Computed values

r²SCAN run on CsHSe (No. 160), Sb incorporated on the Se sublattice (Sb_Se), sublattice concentration 1/16 finished: unit-cell edge length a = 5.726 Å, unit-cell parameter c = 10.98 Å, d_avg (doped site to nearest atom) = 1.727 Å, atomic volume change ΔΩ/Ω0 = 1.303 %